Computed values

| compound | system | theory | remark | O 1s XPS binding energy shift (initial-state approximation) referenced to the mean of all O sites in the defect-free film [eV] | initial-state chemical shift of the O 1s XPS binding energy from the same atom's defect-free value [eV] |
|---|---|---|---|---|---|
| low-density a-InGaZnO$_{4}$ (ρ = 5.24 g/cm³) | O atom (neighbours Zn at 1.81 Å (which has 3 O), Ga at 1.83 Å (4 O), In at 2.10 Å (4 O); 3.99 Å from the defect) at an O vacancy holding one H (charge +1; as H on metal; the missing O was bonded to 2 In and 1 Ga; nearest metals In at 2.0 Å, Ga at 2.0 Å, In at 2.1 Å, Ga at 3.0 Å and In at 3.5 Å) | DFT (r2SCAN) | not checked against measurements; a learned potential made the glass; without the cell's charged background, about 0.2 eV higher per unit of positive charge; with the core hole its sign may differ | 0.63 | 0.76 |